Calculated properties

the (0 1 0) orthorhombic PtSbSe surface (Pmn2₁) (10.3 Å thick film) was studied in PBEsol, where its WF equals 4.41 eV.
the (1 0 0) monoclinic Hf₂Zr₂Nb₃N₇ surface (C2/m) (9.9 Å thick film) was studied in r2SCAN+SOC, where its WF equals 3.08 eV.